Calculated properties

Crystal; Space group; Case; Functional; Remark; Result
Ba3CaO4; Cmmm; keeping the Sr3CaO4 lattice; r2SCAN; -; "average nearest-neighbor distance 2.459 Å; mean Ba-site bond distance (CN = 6) 2.585 Å"
SbGa3P2As2; P3m1; at a pressure of 4 GPa; HSE06; -; average volume per atom 22.9 Å³/atom
Ca4AsP11; P1; +1% isotropic strain within the (100) plane; r2SCAN; without LO-TO splitting; ω_max(Γ) 468 1/cm
MgCdGe2As4; I-4; under uniaxial strain of +1% in the [100] direction; PBEsol; -; "energy difference ΔE with respect to the unstrained lattice 0.400 meV atom⁻¹; uniaxial stress σ (positive in tension) 0.524 GPa"